First-principles data

According to r2SCAN with the gap of HSE06, with independent particles, Ba2LuBiO6 [R-3] (gap: HSE06, wavelength: 260, period: 100, width: 30, height: 150) has a thin-film refractive index (n) at λ = 260 nm of 2.02 and a k_film(260 nm) of 0.77.